Calculated properties

Compound & Space group & Theory & Result \\
\hline
Ca6PtP2 & P-62m & r²SCAN+rVV10 & unscreened plasma energy of free electrons 1.79 eV; least unscreened plasma energy over polarisations 0.85 eV; lowest plasmon 0.94 eV; width of clear window above plasmon 0.00 eV; sunlight absorbed by an opaque piece 63 %; daylight through a 10 nm film 52 % \\
PdPtBi2 & P-3m1 & r²SCAN & unscreened plasma energy of free electrons 6.83 eV; least unscreened plasma energy over polarisations 5.99 eV; lowest plasmon 13.59 eV; plasmonic quality −ε1/ε2 at 633 nm 0.86; sunlight absorbed by an opaque piece 28 %; daylight through a 10 nm film 26 % \\
Sc6PS4 & Cmcm & r²SCAN & unscreened plasma energy of free electrons 2.28 eV; least unscreened plasma energy over polarisations 2.12 eV; lowest plasmon 18.58 eV; plasmonic quality −ε1/ε2 at 633 nm 0.51; sunlight absorbed by an opaque piece 45 %; daylight through a 10 nm film 51 % \\
Zr2RhPd & Amm2 & r²SCAN & unscreened plasma energy of free electrons 4.12 eV; least unscreened plasma energy over polarisations 3.63 eV; lowest plasmon 12.15 eV; plasmonic quality −ε1/ε2 at 633 nm 0.07; sunlight absorbed by an opaque piece 43 %; daylight through a 10 nm film 25 % \\
Y6IrAg5 & Cmmm & r²SCAN & unscreened plasma energy of free electrons 4.07 eV; least unscreened plasma energy over polarisations 3.74 eV; lowest plasmon 11.57 eV; plasmonic quality −ε1/ε2 at 633 nm 0.37; sunlight absorbed by an opaque piece 40 %; daylight through a 10 nm film 49 % \\
DyNiGe3 & Cmmm & r²SCAN & unscreened plasma energy of free electrons 4.18 eV; least unscreened plasma energy over polarisations 2.53 eV; lowest plasmon 16.65 eV; sunlight absorbed by an opaque piece 44 %; daylight through a 10 nm film 22 %; width of hyperbolic range 0.00 eV \\
Y12Ni6Te & Im-3 & r²SCAN & unscreened plasma energy of free electrons 1.45 eV; lowest plasmon 12.87 eV; sunlight absorbed by an opaque piece 46 %; daylight through a 10 nm film 26 %; mean interband ε2 from 800 to 2500 nm 36 \\
CsGa7 & R-3m & r²SCAN & unscreened plasma energy of free electrons 2.48 eV; least unscreened plasma energy over polarisations 0.91 eV; lowest plasmon 10.80 eV; sunlight absorbed by an opaque piece 42 %; daylight through a 10 nm film 13 %; width of hyperbolic range 0.01 eV \\
Sc3RhAg2 & Cmmm & r²SCAN & unscreened plasma energy of free electrons 4.76 eV; least unscreened plasma energy over polarisations 4.46 eV; lowest plasmon 11.56 eV; plasmonic quality −ε1/ε2 at 633 nm 0.47; sunlight absorbed by an opaque piece 40 %; daylight through a 10 nm film 53 % \\
MgTi2Ir3 & P4/mmm & r²SCAN & unscreened plasma energy of free electrons 4.79 eV; least unscreened plasma energy over polarisations 3.66 eV; lowest plasmon 14.16 eV; sunlight absorbed by an opaque piece 43 %; daylight through a 10 nm film 18 %; width of hyperbolic range 0.00 eV \\
CrB-type ZrPd & - & r²SCAN & unscreened plasma energy of free electrons 3.51 eV; least unscreened plasma energy over polarisations 3.23 eV; lowest plasmon 12.31 eV; plasmonic quality −ε1/ε2 at 633 nm 0.16; sunlight absorbed by an opaque piece 42 %; daylight through a 10 nm film 28 % \\
Ti2IrS6 & C2/m & r²SCAN+rVV10 & unscreened plasma energy of free electrons 1.86 eV; least unscreened plasma energy over polarisations 0.24 eV; lowest plasmon 21.51 eV; sunlight absorbed by an opaque piece 64 %; daylight through a 10 nm film 42 %; width of hyperbolic range 0.21 eV \\
YbCu2Ge2 & I4/mmm & r²SCAN & unscreened plasma energy of free electrons 4.71 eV; least unscreened plasma energy over polarisations 4.38 eV; lowest plasmon 15.78 eV; sunlight absorbed by an opaque piece 43 %; daylight through a 10 nm film 35 %; width of hyperbolic range 0.00 eV \\
HfGa2Al8 & Immm & r²SCAN & unscreened plasma energy of free electrons 5.58 eV; lowest plasmon 15.32 eV; plasmonic quality −ε1/ε2 at 633 nm 0.32; sunlight absorbed by an opaque piece 28 %; daylight through a 10 nm film 12 %; width of hyperbolic range 0.00 eV \\
YHf3Al8 & R3m & r²SCAN & unscreened plasma energy of free electrons 2.56 eV; lowest plasmon 16.02 eV; sunlight absorbed by an opaque piece 41 %; daylight through a 10 nm film 13 %; width of hyperbolic range 0.00 eV; mean interband ε2 from 800 to 2500 nm 37 \\
La2AsS & R-3m & r²SCAN+rVV10 & unscreened plasma energy of free electrons 4.21 eV; least unscreened plasma energy over polarisations 4.06 eV; lowest plasmon 1.51 eV; width of clear window above plasmon 0.44 eV; sunlight absorbed by an opaque piece 57 %; daylight through a 10 nm film 66 % \\